NdNiO3 in Pnma by GGA-PBE (remark: 4f moments left out) -> net magnetic moment μ 0.16 Bohr magnetons per atom
Li2TiTe3 in #12 by r2SCAN+rVV10 -> net magnetic moment μ 0.00 Bohr magnetons per atom
TiS in Pm-3m by GGA-PBE -> net magnetic moment μ 0.00 Bohr magnetons per atom
beta-As2Te3 in R-3m by r2SCAN+D4 -> net magnetic moment μ 0.00 Bohr magnetons per atom
PuTc2O7 in #36 by r2SCAN meta-GGA (remark: the magnetic order is undecided) -> net magnetic moment μ 0.40 Bohr magnetons per atom
Y4NiMn3O12 in #2 by r2SCAN+rVV10 -> net magnetic moment μ 0.65 Bohr magnetons per atom
Mn3IrN in #115 by GGA-PBE -> net magnetic moment μ 0.00 Bohr magnetons per atom
SbF3 in #8 by PBE+D3 -> net magnetic moment μ 0.00 Bohr magnetons per atom